Computed values

crystal; space group; method; result
monoclinic AlCoLa4; #11; r2SCAN; "average Bader volume of La 27.8 Å3; average Bader volume of Co 24.4 Å3; average Bader volume of Al 37.4 Å3"
orthorhombic AuGe4Na3; #59; r2SCAN; "average Bader volume of Na 10.6 Å3; average Bader volume of Au 31.4 Å3; average Bader volume of Ge 31.4 Å3"
monoclinic C8H14O6; #4; r²SCAN+rVV10; "average Bader volume of C 6.7 Å3; average Bader volume of H 5.3 Å3; average Bader volume of O 15.9 Å3"
tetragonal AsCa4Ge; #123; r2SCAN; "average Bader volume of Ca 16.9 Å3; average Bader volume of Ge 57.8 Å3; average Bader volume of As 51.2 Å3"
monoclinic Br4GaIPb; #12; r²SCAN+rVV10; "average Bader volume of Pb 26.6 Å3; average Bader volume of Ga 12.8 Å3; average Bader volume of I 51.3 Å3; average Bader volume of Br 39.2 Å3"
trigonal Cs2O3Po; #150; r²SCAN+rVV10; "average Bader volume of Cs 35.1 Å3; average Bader volume of Po 28.0 Å3; average Bader volume of O 19.1 Å3"
SrIr2SiAs; I4mm; r2SCAN; "average Bader volume of Sr 17.1 Å3; average Bader volume of Ir 21.6 Å3; average Bader volume of Si 12.8 Å3; average Bader volume of As 19.5 Å3"
cubic Ga2LaSc; #225; r2SCAN; "average Bader volume of La 23.0 Å3; average Bader volume of Sc 13.8 Å3; average Bader volume of Ga 27.3 Å3"
tetragonal As4Ir3La2Zn; #115; r2SCAN; "average Bader volume of La 20.9 Å3; average Bader volume of Ir 21.3 Å3; average Bader volume of Zn 13.7 Å3; average Bader volume of As 17.8 Å3"
LiAlSi; F-43m; r2SCAN; "average Bader volume of Li 3.4 Å3; average Bader volume of Al 9.7 Å3; average Bader volume of Si 38.7 Å3"
hexagonal IrLa6Sb2; #189; r²SCAN+rVV10; "average Bader volume of La 27.5 Å3; average Bader volume of Ir 33.4 Å3; average Bader volume of Sb 40.2 Å3"
Sr5MgIn4; P4/mmm; r2SCAN; "average Bader volume of Sr 22.6 Å3; average Bader volume of Mg 44.1 Å3; average Bader volume of In 45.9 Å3"
cubic CoSbSc; #216; r2SCAN; "average Bader volume of Sc 11.3 Å3; average Bader volume of Co 16.8 Å3; average Bader volume of Sb 28.6 Å3"
rhombohedral Br12PY7; #148; r²SCAN+rVV10; "average Bader volume of Y 16.2 Å3; average Bader volume of P 30.9 Å3; average Bader volume of Br 36.5 Å3"
monoclinic H2Te2Ti; #12; r²SCAN+rVV10; "average Bader volume of Ti 10.9 Å3; average Bader volume of H 10.1 Å3; average Bader volume of Te 39.7 Å3"
tetragonal ClEuO4Sb2; #123; r2SCAN; "average Bader volume of Eu 14.2 Å3; average Bader volume of Sb 17.8 Å3; average Bader volume of O 12.9 Å3; average Bader volume of Cl 26.6 Å3"
tetragonal CoGaSc2Se; #129; r2SCAN; "average Bader volume of Sc 11.8 Å3; average Bader volume of Co 14.3 Å3; average Bader volume of Ga 21.9 Å3; average Bader volume of Se 30.5 Å3"
antiperovskite NNd3Sn; -; r²SCAN+rVV10; "average Bader volume of Nd 22.1 Å3; average Bader volume of Sn 42.6 Å3; average Bader volume of N 14.6 Å3"
hexagonal B6Ir9La2; #191; r2SCAN; "average Bader volume of La 19.4 Å3; average Bader volume of Ir 18.0 Å3; average Bader volume of B 6.7 Å3"
trigonal As2GeTe6Tl2; #147; r²SCAN+rVV10; "average Bader volume of Tl 31.0 Å3; average Bader volume of Ge 17.0 Å3; average Bader volume of As 25.1 Å3; average Bader volume of Te 37.7 Å3"
tetragonal Ga3Hf4Nb; #140; r2SCAN; "average Bader volume of Hf 16.7 Å3; average Bader volume of Nb 18.1 Å3; average Bader volume of Ga 21.5 Å3"
rhombohedral Ba8Br4N3P; #166; r²SCAN+rVV10; "average Bader volume of Ba 28.3 Å3; average Bader volume of P 37.3 Å3; average Bader volume of N 23.3 Å3; average Bader volume of Br 40.2 Å3"
orthorhombic Al5NiRhSr; #44; r2SCAN; "average Bader volume of Sr 18.9 Å3; average Bader volume of Ni 30.1 Å3; average Bader volume of Rh 36.1 Å3; average Bader volume of Al 11.9 Å3"
rhombohedral BrCa2Cl3; #166; r²SCAN+rVV10; "average Bader volume of Ca 13.4 Å3; average Bader volume of Br 40.0 Å3; average Bader volume of Cl 34.4 Å3"